1. wurtzite Zn0.67Mg0.33O with Al on 4.17% of the cation sites and compensating vacancies on 2.08% of the cation sites, stress-free, one quasi-random Zn29Mg16Al2O48 cell: r²SCAN+rVV10 mean in-plane Born effective charge of O (plane normal to c) -1.95 e, mean c-axis Born effective charge of O -2.00 e
2. wurtzite AlN co-doped with Be on 8.33% of cation sites and O on 8.33% of anion sites, zero external stress, random alloy modelled by one Al44Be4N44O4 SQS: r²SCAN+rVV10 mean in-plane Born effective charge of O (plane normal to c) -2.16 e, mean c-axis Born effective charge of O -2.43 e
3. wurtzite ZnO with Na on 8.33% of the cation sites and Ga on 8.33% of the cation sites, stress-free, one quasi-random Zn40Na4Ga4O48 cell: r²SCAN+rVV10 mean in-plane Born effective charge of O (plane normal to c) -2.04 e, mean c-axis Born effective charge of O -2.07 e
4. wurtzite AlN co-doped with Zn on 8.33% of cation sites and O on 8.33% of anion sites, zero external stress, random alloy modelled by one Al44Zn4N44O4 SQS: r²SCAN+rVV10 mean in-plane Born effective charge of O (plane normal to c) -2.31 e, mean c-axis Born effective charge of O -2.43 e
5. wurtzite-structure Zn0.67Mg0.33O with 8.33% of its cation sites occupied by Be, zero external stress, random alloy modelled by one Zn28Mg16Be4O48 SQS: r²SCAN+rVV10 mean in-plane Born effective charge of O (plane normal to c) -1.96 e, mean c-axis Born effective charge of O -2.02 e
6. w-Zn0.67Mg0.33O with Li at 8.33% of the metal sites and charge-balancing vacancies at 4.17% of the O sites, zero external stress, random alloy modelled by one Zn28Mg16Li4O46 SQS: r²SCAN+rVV10 mean in-plane Born effective charge of O (plane normal to c) -1.93 e, mean c-axis Born effective charge of O -1.99 e
7. wurtzite Zn0.67Mg0.33O with Ga on 12.5% of the cation sites and compensating vacancies on 6.25% of the cation sites, stress-free, one quasi-random Zn23Mg16Ga6O48 cell: r²SCAN+rVV10 mean in-plane Born effective charge of O (plane normal to c) -1.93 e, mean c-axis Born effective charge of O -1.99 e
8. wurtzite AlN co-doped with Ca on 2.08% of cation sites and O on 2.08% of anion sites, zero external stress, random alloy modelled by one Al47CaN47O SQS: r²SCAN+rVV10 mean in-plane Born effective charge of O (plane normal to c) -2.18 e, mean c-axis Born effective charge of O -2.45 e
9. w-Zn0.67Mg0.33O with Li at 4.17% of the metal sites and charge-balancing vacancies at 2.08% of the O sites, zero external stress, random alloy modelled by one Zn30Mg16Li2O47 SQS: r²SCAN+rVV10 mean in-plane Born effective charge of O (plane normal to c) -1.95 e, mean c-axis Born effective charge of O -2.01 e
10. wurtzite-structure Zn0.67Mg0.33O with 16.7% of its cation sites occupied by Be, zero external stress, random alloy modelled by one Zn24Mg16Be8O48 SQS: r²SCAN+rVV10 mean in-plane Born effective charge of O (plane normal to c) -1.94 e, mean c-axis Born effective charge of O -2.00 e